DFT results

Within DFT-r2SCAN, orthorhombic Y2NiIrAl (No. 44) is found to have an EFG Vzz (Y) of -6.84 ×10²¹ V/m², an yttrium electric field gradient (EFG) asymmetry parameter of 0.80, an EFG Vzz (Ni) of 5.56 ×10²¹ V/m², a nickel electric field gradient (EFG) asymmetry parameter of 0.77, a magnitude of CQ(Ni) of 21.8 MHz and a highest ν_NQR(Ni) of 11.9 MHz. Within DFT-r2SCAN, triclinic BaSrCaWO6 (No. 2) is found to have an avg. Bader vol. (Ba) of 22.2 Å3, an avg. Bader vol. (Sr) of 17.4 Å3, an avg. Bader vol. (Ca) of 11.0 Å3, an avg. Bader vol. (W) of 8.5 Å3 and an avg. Bader vol. (O) of 14.1 Å3. Within DFT-r2SCAN, orthorhombic CaNiSn4 (No. 63) is found to have a CIELAB lightness L* of 84, an a* value of 0.00, a CIELAB b* of 1 and a colour coordinate C* (CIELAB) of 1. Within DFT-r2SCAN, La3Ag4Si2 (C2/m) is found to have a reflectance (λ = 450 nm) of 46 %, a reflectance (λ = 550 nm) of 47 %, a reflectance (λ = 633 nm) of 52 % and a reflectance (λ = 650 nm) of 53 %.